First-principles data

| Formula | Space group | Case | Functional | Remark | Result |
|---|---|---|---|---|---|
| defect chalcopyrite ZnGa2S4 | I-4 | +1% uniaxial strain along [100], other dimensions held | PET-OMAD-S (machine-learned potential) | - | strain energy per atom 0.439 meV atom⁻¹; applied uniaxial stress (σ > 0 for tension) 0.681 GPa |
| W3Ta | Pm-3n | biaxially strained by -2% in the (110) plane | PET-OMAD-S (machine-learned potential) | - | strain energy per atom 17.83 meV atom⁻¹; mean in-plane stress (negative in compression) -8.996 GPa |
| ordered Hf0.5Zr0.5O2 | P-4m2 | ε = -3% along [001], all other strain components zero | PBEsol | - | strain energy per atom 11.73 meV atom⁻¹; applied uniaxial stress (σ > 0 for tension) -11.64 GPa |
| Zr2BaSrO6 | P4/mmm | uniaxially strained by +0.75% along [100] | PBEsol | - | strain energy per atom 0.662 meV atom⁻¹; applied uniaxial stress (σ > 0 for tension) 2.183 GPa |
| AlGaInScO6 | R3 | +3% biaxial strain parallel to (0001), zero out-of-plane strain | PBEsol | doubtful | strain energy per atom 27.25 meV atom⁻¹ |
| theta-Al2O3 | C2/m | +1% uniaxial strain along [010] | rigid-ion Morse (force field) | - | strain energy per atom 0.854 meV atom⁻¹; applied uniaxial stress (σ > 0 for tension) 2.993 GPa |
| zincblende gallium monoarsenide | - | biaxially strained by +3% in the (001) plane | PBEsol | - | strain energy per atom 13.21 meV atom⁻¹; mean in-plane stress (negative in compression) 3.037 GPa |
| wurtzite indium mononitride | P6_3mc | ε = +1.5% along [1-100], all other strain components zero | r2SCAN | - | strain energy per atom 2.180 meV atom⁻¹; applied uniaxial stress (σ > 0 for tension) 3.273 GPa |
| Ni4CoSi10 | R-3m | ε = -3% along [0001], all other strain components zero | MACE-MPA-0 (machine-learned potential) | - | strain energy per atom 11.25 meV atom⁻¹; applied uniaxial stress (σ > 0 for tension) -9.536 GPa |
| AlGa2N3 | P3m1 | biaxially strained by +4.5% in the (0001) plane | PBEsol | - | strain energy per atom 57.70 meV atom⁻¹; mean in-plane stress (negative in compression) 17.29 GPa |
| Mo2W2SeS7 | Cm | biaxially strained by +1% in the (100) plane | PBE+D3(BJ) | - | strain energy per atom 2.804 meV atom⁻¹; mean in-plane stress (negative in compression) 2.728 GPa |
| AuBr | P42/ncm | +2% uniaxial strain along [100], other dimensions held | LDA | - | strain energy per atom 1.049 meV atom⁻¹; applied uniaxial stress (σ > 0 for tension) 0.685 GPa |